Calculated properties

Within PBEsol, a (001)-oriented slab of VMo (parent-cubic {100} orientation, thickness of about 12 Å, with replacement of the outermost molybdenum by rhenium) is found to have an E$_{vac}$ − E$_{F}$ of 4.38 eV.